DFT results

Calculations on gaseous Co(MeCp)(C4H6) (name: (butadiene)(methylcyclopentadienyl)cobalt) with ωB97X-D3(BJ) yield a net atomic charge of cobalt in the Hirshfeld scheme of 0.09 e, a net charge on the methylcyclopentadienyl ligand from Hirshfeld population analysis of 0.01 e and a Hirshfeld charge on the butadiene ligand of -0.10 e.